| formula | space group | case | theory | result |
|---|---|---|---|---|
| RaAg$_2$SnSe$_4$ | I222 | - | r²SCAN | lattice constant a 7.116 Å; lattice constant b 7.712 Å; lattice constant c 8.659 Å |
| CuInSnS$_4$ | Imma | In-site Zn (Zn$_{In}$), on 1 of 4 sublattice sites | r²SCAN | lattice constant a 7.334 Å; lattice constant b 7.439 Å; lattice constant c 10.48 Å; mean distance from the doped site to its 6 nearest neighbours 2.527 Å; change in volume per atom -1.843 % |
| Ca$_2$CdO$_3$ | P$\bar{3}$m1 | O-site F (F$_{O}$) (next to 3 Ca and 3 Cd), on 1 of 12 sublattice sites | r²SCAN | lattice constant a 3.415 Å; lattice constant c 8.287 Å; mean distance from the doped site to its 6 nearest neighbours 2.489 Å; change in volume per atom 2.531 % |
| LaNi$_3$Cu$_2$ | P6/mmm | - | r²SCAN | lattice constant a 5.049 Å; lattice constant c 3.927 Å |